First-principles data

Compound & System & Method & Remark & Magnetic moment within the HfCl4's atomic spheres (at 38.04 fs) [μB] & Magnetic moment within the HfCl4's atomic spheres (at 83.04 fs) [μB] & Magnetic moment within the HfCl4's atomic spheres (at 152.04 fs) [μB] & Magnetic moment within the HfCl4's atomic spheres (at 233.04 fs) [μB] & Magnetic moment within the HfCl4's atomic spheres (at 320.03 fs) [μB] & Magnetic moment within the HfCl4's atomic spheres (at 407.03 fs) [μB] \\
\hline
reconstructed clean monoclinic HfO2(001) in which each replaced O then gave way to 2 Cl, at 5.7 per nm² & recoil ejection of HfCl4 from the surface, 3.703 eV recoil along the outward surface normal applied to HfCl4 as a unit, bridging ligands included, 1 Hf-O and 2 Cl-Hf surface bonds, Hf 1.98 Å beneath the topmost atom, 1.06 nm² supercell, T = 0 K, single MD trajectory & r2SCAN molecular dynamics & may be off, as the trajectory didn't conserve energy well & 0.00 & 0.00 & 0.00 & 0.00 & 0.00 & 0.00 \\